First-principles data

Formula	Symmetry	Case	Functional	E_vac − E_CBM [eV]
(100)-oriented tetragonal LaRhPF surface	P4/nmm, #129	9.7 Å thick layer	DFT-PBEsol	3.72